First-principles data

With r2SCAN+rVV10, we obtain for CrRh [Cmmm] a mean atomic volume of 12.5 Å³ per atom.
With vdW-DF-C09, we obtain for Pd2Au3In2 (100) [C2/m] (8.6 Å film) a workfunction of 4.60 eV.
Calculations on LiNO3 [C2/c] with DFT (LDA) yield a theoretical width of the largest electronic gap close to E_F of 2.865 eV and a theoretical electronic gap between occupied and empty levels of 2.865 eV.
With r2SCAN+SOC, we obtain for a neutral Rh vacancy in Ca6RhPt [P-31c] (32-atom cell) a density of states within about 0.4 eV of the Fermi energy of 0.594 states/eV per atom.
Calculations on Na2PtS2 [Immm] with DFT (r2SCAN) yield a lattice parameter a of 3.526 Å, a cell parameter along the b axis of 6.702 Å, a c of 8.419 Å, a density of 5.094 g/cm³, an average nearest-neighbor distance of 2.604 Å and a minimum atomic pair distance r_min of 2.358 Å.
With DFT (PBEsol), we obtain for Ga substituting for C in Sc2C3N6 [R-3c] (1 in 12) a cell spin magnetic moment of 1 μB and a maximum local spin moment of 0.206 μB.
With r2SCAN+rVV10, we obtain for Hf6CoPd2 (010) [Amm2] (13.7 Å film) a density of states within about 0.2 eV of the Fermi energy of 0.901 states/eV per atom.
Calculations on Hg3S2Se (010) [Cc] (19.0 Å film) with DFT (r2SCAN) yield a surface energy γ of 0.21 J m⁻².
With DFT (r2SCAN), we obtain for a neutral Ni-on-Sn antisite in Ni7Sn [Fm-3m] (32-atom cell) a mean outward displacement of first-shell atoms from the defect site of -0.076 Å and a maximum host-atom displacement Δr_max of 0.076 Å.
Calculations on Zn at the In position (Zn_In) (site 1 of 5) in In7GaAs7Sb [Cm] (1 in 14) with DFT (PBEsol) yield a ΔE_sub of 0.43 eV.
With PET-OMAD-S+D3(BJ) (machine-learned potential), we obtain for the (11-20) surface of MgCd4S2Te3 [R3m] (6.6 Å film) a surface energy γ of 0.51 J m⁻².
Calculations on Mg2Pt6B [Fm-3m] with rev-vdW-DF2 yield a density of states within about 0.4 eV of the Fermi energy of 0.489 states/eV per atom.
With r2SCAN+D3(BJ), we obtain for a sheet of AuI [C2/m] (4 layers) a m_e* of 1.26 m₀.
Calculations on Ti5Re2Mo [Pmm2] with PET-OMAD-S (machine-learned potential) yield a mean atomic volume of 15.5 Å³ per atom.
With hybrid DFT (HSE06), we obtain for wolframite-type MgMoO4 (110) (10.9 Å film) a surface energy γ of 0.61 J m⁻².
Calculations on a 2D sheet of gamma-PdCl2 (1 layer) with mTASK yield an IP of 6.78 eV.